Computed values

bare Ru(0001), surface Ru atom (bonded to 9 Ru, and to Si of the adsorbate; level with the adsorbate-free surface's top heavy atom) beside reacted SiMe2Cl2 (split into C2H6ClSi (on Ru) and Cl (on Ru)), coverage 0.99 per nm² by r2SCAN on r2SCAN+rVV10 geometries (remark: other products may be lower) => net Bader charge of the ruthenium atom in the ground state -0.36 e, net Bader charge of the core-ionized ruthenium atom, core-hole charge included -0.64 e